Simulation summary

In-Ga-Zn oxide (amorphous, 3:1:1 metal atomic ratio), O atom (neighbours Zn at 1.84 Å (which has 3 O), Zn at 1.89 Å (4 O), In at 2.07 Å (5 O); 2.65 Å from the defect) at an O vacancy (charge 0; the missing O was bonded to 3 In and 1 Zn; nearest metals In at 1.8 Å, In at 2.1 Å, Zn at 2.4 Å, In at 2.4 Å and Ga at 2.9 Å) by r²SCAN with a full core hole (remark: such values missed their lab check; a learned potential made the glass) => change in oxygen K-edge X-ray absorption onset energy from that of the same atom without the defect -0.19 eV, O K-edge XAS spectral centroid relative to that of the same atom in the absence of the defect 0.02 eV
adlayer of atomic Cu on Al/Cu-terminated θ-CuAl2(101), simulation cell of 1.41 nm² in the surface plane by RPBE//rev-vdW-DF2 (remark: not checked against measurements; the surface itself rearranges) => mean energy of formation per adsorbate from Cu(s) at 6.4 per nm² -0.17 eV, mean energy of formation per adsorbate from Cu(s) at 23.4 per nm² 0.03 eV
MoP(PF3)3* dissociation to MoP(PF3)2* + PF3* on β-Mo2N(001) (Mo/N termination) by harmonic transition-state theory on optB88-vdW//rev-vdW-DF2 (remark: the same calculation in rev-vdW-DF2 missed its lab check on barriers; the program warned about an electronic state; only an estimate, as no saddle converged) => log10 of the forward rate constant in s⁻¹ at 200 °C 9.9, log10 of the forward rate constant in s⁻¹ at 300 °C 10.3, log10 of the forward rate constant in s⁻¹ at 400 °C 10.6, log10 of the reverse reaction rate per site in s⁻¹ at unit coverages and 300 °C 12.7
A-lanthanum(III) oxide, complex of an Al atom occupying a La lattice site and a Zr atom occupying a La lattice site (AlLa–ZrLa), C1-symmetric defect with net charge -1 by PBEsol at r²SCAN's lattice => average distance between the defect Al atom and 4 neighboring O atoms 1.805 angstrom
sphalerite (zinc(II) sulfide), interstitial H (H_{i}), charge +1, C3v symmetry, local vibrational mode: the 4th highest of 4 found about its light atoms, mostly of atoms other than the defect's H, in a phonon gap by DFT (r2SCAN) (remark: its lab check passed, but had no case like this) => harmonic vibrational wavenumber 229 cm⁻¹, vibrational frequency in the harmonic approximation with one sulfur-32 atom 1.34 Å from the defect's hydrogen replaced by sulfur-34 227 cm⁻¹
bare TiC(100), ordered monolayer of the thiol C10H5F17S (R-SH → RS* + ½ H2, R = 1H,1H,2H,2H-perfluorodecyl), 3.57 molecules per nm², 2 per cell by rev-vdW-DF2 (remark: this kind of calculation missed its lab check) => adlayer thickness from the outermost atom of the uncoated surface to that of the adsorbates, disregarding hydrogen 14.6 angstrom
anatase titania, interstitial Ag (Ag_{i}), most stable configuration on the diffusion path by DFT (PBEsol) (remark: not checked against measurements) => relaxation volume (charge state +1, electron reservoir at the VBM) 9.3 Å³, relaxation volume at charge +1, Fermi level at the bottom of the conduction band 8.1 Å³
the reaction Al(dmap)Cl* → Al(dmap)* + Cl* on Al-terminated Ni2Al3(10-11), dmap: 1-dimethylamino-2-propoxide by optB88-vdW//rev-vdW-DF2 (remark: this method puts whole depositions too far uphill) => reaction energy at infinite separation of the adsorbed species 0.08 eV